{"compound": "tungsten disilicide (WSi2)", "space_group": "Fm-3m, cubic", "method": "LAK", "remark": "doubtful: it includes the strain energy of another functional's geometry", "energy per atom referenced to the MoSi2-type structure [meV per atom]": 950.1}